DFT results

* P4/mcc niobium tetratelluride (100)/P2/c yttrium tantalate (11-1) junction: r2SCAN+rVV10 shortest interatomic distance across the interface 3.01 angstrom, interfacial dipole shift -0.13 eV
* P-31m Ta2N(0001) on R3m InSe(0001): r2SCAN+rVV10 shortest interatomic distance across the interface 2.53 angstrom, interfacial dipole shift -0.28 eV
* Fm-3m holmium monosulfide (100)/P4<sub>2</sub>/mmc platinum(II) sulfide (101) junction: r2SCAN+rVV10 shortest interatomic distance across the interface 2.63 angstrom, interfacial dipole shift -2.69 eV
* I-42m NiSi3P4(100) on P21/m TiS3(001): r2SCAN+rVV10 shortest interatomic distance across the interface 3.06 angstrom, interfacial dipole shift 0.12 eV